* VWAsP [Pmn21]: r2SCAN nearest-neighbour W–P distance 2.37 angstrom, nearest-neighbour V–P distance 2.44 angstrom, nearest-neighbour V–As distance 2.49 angstrom
* Ac2PaSnN5 [Cmc21], 119Sn Mössbauer spectrum: r2SCAN Sn Mössbauer isomer shift with respect to CaSnO3 or SnO2 0.98 mm/s, QS(Sn) -0.62 mm/s, EFG tensor eigenvalue V_zz for Sn 7.38 ×10²¹ V/m², quadrupole asymmetry parameter for tin 0.21
* NaTl2F7 [R-3m]: r2SCAN hole effective mass in the ab plane 5.8 mₑ, m_h* (∥ c) 9.6 mₑ
* Hf2Co2Sn [Cmmm]: r2SCAN volume per atom 17.4 Å³/atom
* Li2CaHfCl8 [P-1]: r2SCAN+rVV10 average QTAIM charge of Li 0.90 e, average QTAIM charge of Ca 1.61 e, average QTAIM charge of Hf 2.51 e, average QTAIM charge of Cl -0.74 e
* Rb2(HF)(BF4)F [Cm]: r2SCAN VB1–VB2 splitting 0.00 eV
* AuSb2 [P-3m1]: r2SCAN+rVV10 C11 111 GPa, C12 48.5 GPa, C13 63.8 GPa, C33 99.7 GPa, C44 38.6 GPa, C14 -23.9 GPa
* Y2Pd3PtSi4 [P-4m2]: r2SCAN hyperbolic bandwidth 0.00 eV, mean ε2 over 800–2500 nm (interband only, no Drude term) 26
* LaRhCu2 [Pmmn]: r2SCAN EFG tensor eigenvalue V_zz for Cu 5.61 ×10²¹ V/m², quadrupole asymmetry parameter for copper 0.15, modulus of the copper nuclear quadrupole coupling e²Qq/h 29.8 MHz, highest nuclear quadrupole resonance frequency of copper 15.0 MHz
* Ti4Rh5In [P4/mmm]: r2SCAN mean ε2 over 800–2500 nm (interband only, no Drude term) 36
* Sr2AlRuO6 [R-3m]: r2SCAN average QTAIM charge of Sr 1.65 e, average QTAIM charge of Al 2.59 e, average QTAIM charge of Ru 2.03 e, average QTAIM charge of O -1.32 e
* RbCuPdSe5 [P2_1/m]: r2SCAN shifted to the HSE06 gap n (λ = 589 nm, E at 28° to a) 3.42, n at 589 nm along the indicatrix axis 40° from the crystallographic c axis 4.19, RI at 589 nm (along b) 4.43
* Li2PbNpCl8 [P-1]: r2SCAN+U saturation magnetization 0.10 T
* Sn15Os3O14 [Cm]: r2SCAN average QTAIM charge of Sn 1.45 e, average QTAIM charge of Os -1.07 e, average QTAIM charge of O -1.32 e
* Tl3Y2CrS6 [C2/m]: r2SCAN out-of-plane hole effective mass (⊥ ab) 0.21 mₑ, effective hole mass parallel to a 0.74 mₑ, b-axis hole mass m_h,b 0.77 mₑ
* C17H16O3 [Pc]: r2SCAN+rVV10 average QTAIM charge of C 0.15 e, average QTAIM charge of H 0.05 e, average QTAIM charge of O -1.15 e
* CaZrIrO6 [P-31c]: r2SCAN in-plane electron effective mass m*_ab 4.8 mₑ, conduction-band effective mass along c 7.3 mₑ
* HfCrIr2 [P4/mmm]: r2SCAN ΔE_f -0.69 eV/atom
* Zr4GaP [P4/mcc]: r2SCAN EFG tensor eigenvalue V_zz for Zr 4.18 ×10²¹ V/m², quadrupole asymmetry parameter for zirconium 0.07, modulus of the zirconium nuclear quadrupole coupling e²Qq/h 17.8 MHz, highest nuclear quadrupole resonance frequency of zirconium 5.34 MHz, EFG tensor eigenvalue V_zz for Ga 6.19 ×10²¹ V/m², quadrupole asymmetry parameter for gallium 0.00
* CdZnSeS [R3m]: r2SCAN conduction-band effective mass 0.15 mₑ
* Li3BaReN3 [R-3]: r2SCAN energy above the hull (EAH) 0.0 meV/atom, energy of cohesion 4.36 eV/atom, D_calc 6.25 g/cm^3, formation energy per atom including spin-orbit coupling -0.764 eV/atom
* Ba2PdIrO6 [C2/m]: r2SCAN average QTAIM charge of Ba 1.64 e, average QTAIM charge of Pd 1.28 e, average QTAIM charge of Ir 1.70 e, average QTAIM charge of O -1.04 e
* PdRh3Te8 [C2/m]: r2SCAN+rVV10 (remark: metallic, and in good metals electrons carry most of the heat) Pugh ratio (K/G) 2.33, longitudinal wave velocity 3.36 km/s, transverse elastic wave velocity v_t 1.75 km/s, average sound velocity 1.96 km/s, Debye temperature T_D 202 K, minimum lattice thermal conductivity κ_min 0.46 W/m-K
* RbMgZnF6 [Imma]: r2SCAN n(Rb 4p) per atom summed over filled states 6.0, Rb 4p-band center vs. E_F (occupied states) -7.61 eV, n(Zn 3d) per atom summed over filled states 9.7, Zn 3d-band center vs. E_F (occupied states) -4.64 eV, n(F 2p) per atom summed over filled states 5.7, F 2p-band center vs. E_F (occupied states) -2.00 eV
* Mg2Ir3Al9 [Cmcm]: r2SCAN mean ε2 over 800–2500 nm (interband only, no Drude term) 36
* Li2BeSiO4 [C2221]: r2SCAN band gap pressure coefficient 61.2 meV/GPa, calculated ∂E_g/∂(ln V) -7.01 eV, calculated logarithmic volume derivative of the minimum direct bandgap -7.01 eV, B 115 GPa
* CsCeCoS3 [Cmcm]: r2SCAN+rVV10 net spin moment 0.33 μ_B/atom
* CaMo2O(PO4)2 [Pnma]: r2SCAN+U shifted to the HSE06 gap RI (long-wavelength limit) 1.86, optical dielectric constant 3.47, 589 nm refractive index 1.90, Δn(λ → ∞) 0.044, 589 nm birefringence 0.043, V_d 28
* Y4SbTe3 [Pm-3m]: r2SCAN+rVV10 N_4d(E_F) of Y in states/(eV·Y atom) 0.81, N_5s(E_F) of Sb in states/(eV·Sb atom) 0.004, N_5p(E_F) of Sb in states/(eV·Sb atom) 0.097, N_5s(E_F) of Te in states/(eV·Te atom) 0.007, N_5p(E_F) of Te in states/(eV·Te atom) 0.072
* HfTiInN [P-3m1]: r2SCAN average QTAIM charge of Hf 1.41 e, average QTAIM charge of Ti 1.43 e, average QTAIM charge of In -0.86 e, average QTAIM charge of N -1.98 e
* low-temperature LiGaSi2O6 clinopyroxene: r2SCAN energy above the hull (EAH) 12 meV/atom, energy of cohesion 5.79 eV/atom, D_calc 3.77 g/cm^3
* Ba5(AsO4)2(SO4)S [Pm]: HSE06 calculated direct gap E_g^dir 3.84 eV, calculated band gap with SOC 3.84 eV